DFT results

1. Pnma Sr2Ge(001) on Fm-3m SrO(100): r²SCAN+rVV10 work per unit area to separate the interface into two free surfaces 0.507 J/m2, minimum atom–atom distance between film and substrate 2.57 Å, interfacial dipole shift 1.44 eV